DFT results

Na<sub>2</sub>SnTe<sub>4</sub>Zr (P2/m) | PBEsol | incompressibility 32 GPa
Al<sub>2</sub>As<sub>2</sub>CdO<sub>2</sub>Zn (P2<sub>1</sub>) | r²SCAN+rVV10 | formation energy -1.13 eV per atom